ωB97X-D3(BJ) gives gaseous SnCl3(SMe)⁺ (doublet, cation of: trichloro(methanethiolato)tin) a zero-point energy of 1.149 eV.